Calculated properties

r²SCAN+U predicts that GeVMoO₆ (Pc) has a hole mass (along a) of 4.1 m_e and a hole mass (along b) of 4.1 m_e.